crystal	symmetry	system	method	average Mössbauer isomer shift (IS) referenced to ruthenium metal [mm/s]
HfRu$_6$Al$_5$	Immm	99Ru Mössbauer spectrum	r2SCAN	-0.36
FeRu$_3$O$_6$	Cmmm	99Ru Mössbauer spectrum	r2SCAN	-0.35
Ta$_4$VRu$_3$	P4/mmm	99Ru Mössbauer spectrum	r2SCAN	0.03